Computed values

- CuAl$_7$ (C2/m), neutral copper-on-aluminum antisite (site 3 of 4), calculated in a cell of 32 atoms: DFT (PBEsol) density of states within about 0.4 eV of the Fermi energy 0.371 states/eV per atom
- SrRuO$_3$ (I4/mcm): DFT (LDA) density of states within about 0.4 eV of the Fermi energy 0.669 states/eV per atom, spin polarization P close to the Fermi level -10.56 %, maximum local spin moment 0.871 μ_B; vs measured: SrRuO3 (perovskite, Pnma): ordered moment = 1.4 μB (for Ru, neutron diffraction)
- Cs$_4$Au$_7$Sn$_2$ (R$\bar{3}$m): DFT (PBE) density of states within about 0.4 eV of the Fermi energy 0.239 states/eV per atom
- Al$_2$Rh (P4/mmm), neutral rhodium self-interstitial, calculated in a cell of 24 atoms: PW91 density of states within about 0.4 eV of the Fermi energy 0.342 states/eV per atom
- TaNb$_2$C$_3$ (P2/m): DFT (PBE) density of states within about 0.4 eV of the Fermi energy 0.345 states/eV per atom
- AlBSb$_2$ (R3m), neutral boron-on-aluminum antisite, calculated in a cell of 28 atoms: DFT (r2SCAN) density of states within about 0.4 eV of the Fermi energy 0.033 states/eV per atom
- RuIrW$_2$O$_{10}$ (Cm): DFT (r2SCAN) density of states within about 0.4 eV of the Fermi energy 0.223 states/eV per atom
- Ge$_2$Si$_3$C$_3$Sn$_2$ (R3m), indium-for-germanium substitution (site 2 of 2), doped with 12.5% indium: DFT (PBE) density of states within about 0.4 eV of the Fermi energy 0.102 states/eV per atom